Crystal  Symmetry  Case  Method  Result
calcite-type GaBO3  -  -  hybrid DFT (HSE06)  n-type Fermi surface complexity factor Nv*K* from HSE06 1.2; HSE06 conduction-band effective mass in the light-mass direction 0.45 mₑ; HSE06 conduction-band effective mass in the heavy-mass direction 1.58 mₑ; minimum vertical separation between the two lowest conduction bands near the CBM (HSE06) 2.14 eV; assured Fermi surface complexity factor for electrons from HSE06 1.2; assured m*_DOS,e (HSE06) 0.67 mₑ
KCuTe  P6_3/mmc, hexagonal  -  r2SCAN+rVV10  formation energy from the elements -0.7 eV atom⁻¹
defect chalcopyrite ZnGa2Te4  I-4, tetragonal  neutral Vac_{Zn}, Zn-rich growth conditions  DFT (r2SCAN)  formation energy E_f 2.5 eV
SnB2O3F2  P31m, trigonal  -  DFT (r2SCAN)  bulk modulus B0 65 GPa
Cu5Sn2Te7  C2, monoclinic  element: Sn  DFT (r2SCAN)  range of ¹¹⁹Sn Mössbauer isomer shifts across sites 0.00 mm/s; ¹¹⁹Sn QS 0.59 mm/s
In8SnSi7O28  Cm, monoclinic  (11-2) face  DFT (r2SCAN)  specific surface energy 1.2 J/m²
ZnBeGe2N4  Pmn2_1, orthorhombic  -  hybrid DFT (HSE06)  n-type Fermi surface complexity factor Nv*K* from HSE06 1; HSE06 conduction-band effective mass in the light-mass direction 0.25 mₑ; HSE06 conduction-band effective mass in the heavy-mass direction 0.32 mₑ; minimum vertical separation between the two lowest conduction bands near the CBM (HSE06) 1.55 eV; assured Fermi surface complexity factor for electrons from HSE06 1; assured m*_DOS,e (HSE06) 0.28 mₑ
Mn3CoSi  P2_13, cubic  (211) face  DFT (r2SCAN)  specific surface energy 2.0 J/m²
SrAl2Sb2O7  R-3, rhombohedral  -  DFT (r2SCAN)  ρ 4.28 g/cm^3; E_compound − E_competing phases 19 meV/atom; atomization energy per atom 5.35 eV atom⁻¹
Pt2InSb  P-6m2, hexagonal  -  r2SCAN+rVV10  bulk modulus B0 148 GPa
Y3Sn6N11  P4bm  (100) surface, atoms: as cut  r2SCAN+rVV10  ionization energy (IE) calculated with a semilocal XC functional 4.98 eV; EA (semi-local DFT) 3.69 eV
BaPtGaSn2  I4mm, tetragonal  -  r2SCAN+rVV10  ρ 8.53 g/cm^3; E_compound − E_competing phases -11 meV/atom; atomization energy per atom 4.39 eV atom⁻¹; electronic density of states at the Fermi level N(EF) 0.30 per eV per atom